Calculated properties

Calculations on MoO2Br2 adsorbed on amorphous WO3 with 4.1 × 10¹⁴ OH/cm² (model of W native oxide) (lateral cell area 1.46 nm², under 10 Pa of gas) with transition-state theory on r2SCAN+rVV10 (remark: not checked against measurements; one patch of a glass that a learned potential made) yield a log10 of the equilibrium fractional coverage by the intact molecule, ignoring reactions (250 °C) of -6.6.

With transition-state theory on rev-vdW-DF2//r2SCAN+rVV10, we obtain for pivalic acid adsorbed on pristine (100) surface of TiN (lateral cell area 1.16 nm², under 10 Pa of gas) (remark: not checked against measurements) a log10 of the equilibrium fractional coverage by the intact molecule, ignoring reactions (250 °C) of -2.8.

With transition-state theory on r2SCAN+rVV10, we obtain for Mo(C6H6)2 adsorbed on a full inhibitor layer of acetic acid (bound by AcOH + OH* → C2H3O2* + H2O; 5.4 per nm²), less one molecule per cell, on OH-terminated amorphous Al2O3 (7.2 OH nm⁻²) (lateral cell area 1.11 nm², under 10 Pa of gas) (remark: not checked against measurements; a structure isn't fully relaxed; one patch of a glass that a learned potential made; the reference layer relaxed to a lower form; the slab has a lower form; with estimated vibrations) a log10 of the equilibrium fractional coverage by the intact molecule, ignoring reactions (250 °C) of -5.9.

Calculations on AsH3 adsorbed on OH-terminated amorphous SiO2 (4.1 OH nm⁻²) (lateral cell area 1.45 nm², under 10 Pa of gas) with transition-state theory on ωB97M-V//r2SCAN+rVV10 (remark: not checked against measurements; one patch of a glass that a learned potential made; the slab has a lower form) yield a log10 of the equilibrium fractional coverage by the intact molecule, ignoring reactions (250 °C) of -7.3.

Calculations on (cyclopentadienyl)tris(dimethylamido)hafnium adsorbed on a full inhibitor layer of CF3COOH (bound by CF3COOH + OH* → C2O2F3* + H2O; 4.2 per nm²) on amorphous HfO2 with 6.7 OH per nm² (1.19 nm² cell, gas at 10 Pa) with transition-state theory on r2SCAN+rVV10 (remark: not checked against measurements; one patch of a glass that a learned potential made; with estimated vibrations) yield a log10 of the equilibrium fractional coverage by the intact molecule, ignoring reactions (250 °C) of -8.8.

With transition-state theory on optB88-vdW//r2SCAN+rVV10, we obtain for tricarbonyl(cycloheptatriene)molybdenum adsorbed on a full inhibitor layer of bis(dimethylamino)dimethylsilane (bound by SiMe2(NMe2)2 → SiC6H17N2* + ½ H2; 2.0 per nm²), less one molecule per cell, on bare Mo(110) surface (lateral cell area 1.54 nm², under 10 Pa of gas) (remark: not checked against measurements; the adsorbed molecule has taken so much charge that it has all but reacted; with estimated vibrations) a log10 of the equilibrium fractional coverage by the intact molecule, ignoring reactions (250 °C) of 0.0.

Calculations on acetylacetone (enol) adsorbed on bare C54-phase TiSi2(001) (lateral cell area 1.57 nm², under 10 Pa of gas) with transition-state theory on rev-vdW-DF2//r2SCAN+rVV10 (remark: not checked against measurements; the slab has a lower form) yield a log10 of the equilibrium fractional coverage by the intact molecule, ignoring reactions (250 °C) of 0.0.

Calculations on acetic acid adsorbed on amorphous Si3N4 surface with 4.3 NH2 nm⁻² and 4.3 NH nm⁻² (lateral cell area 1.16 nm², under 10 Pa of gas) with transition-state theory on r2SCAN+rVV10 (remark: not checked against measurements; one patch of a glass that a learned potential made; the slab has a lower form) yield a log10 of the equilibrium fractional coverage by the intact molecule, ignoring reactions (250 °C) of -4.6.

With transition-state theory on r2SCAN+rVV10, we obtain for CF3COOH adsorbed on bare Ru(0001) (1.01 nm² cell, gas at 10 Pa) a log10 of the equilibrium fractional coverage by the intact molecule, ignoring reactions (250 °C) of -0.9.

With transition-state theory on optB88-vdW//r2SCAN+rVV10, we obtain for tetrakis(dimethylamido)hafnium adsorbed on Mo native oxide, modeled as a-MoO3 with 4.1 OH/nm² (lateral cell area 1.46 nm², under 10 Pa of gas) (remark: not checked against measurements; an electron probably moves on adsorption; one patch of a glass that a learned potential made) a log10 of the equilibrium fractional coverage by the intact molecule, ignoring reactions (250 °C) of 0.0.

With transition-state theory on optB88-vdW//r2SCAN+rVV10, we obtain for MoO2Cl2 adsorbed on a full inhibitor layer of bis(dimethylamino)dimethylsilane (bound by SiMe2(NMe2)2 → SiC4H12N* + C2H6N*; 1.3 per nm²) on bare W(110) surface (lateral cell area 1.48 nm², under 10 Pa of gas) (remark: not checked against measurements; with estimated vibrations) a log10 of the equilibrium fractional coverage by the intact molecule, ignoring reactions (400 °C) of 0.0.

With transition-state theory on rev-vdW-DF2//r2SCAN+rVV10, we obtain for H2O adsorbed on a full inhibitor layer of aniline (bound by aniline + OH* → C6H6N* + H2O; 3.9 per nm²) on OH-terminated amorphous Ta2O5 (4.7 OH nm⁻²) (lateral cell area 1.27 nm², under 10 Pa of gas) (remark: r2SCAN+rVV10 missed its lab check on layers' densities and losses; one patch of a glass that a learned potential made; the slab has a lower form) a log10 of the equilibrium fractional coverage by the intact molecule, ignoring reactions (250 °C) of -4.8.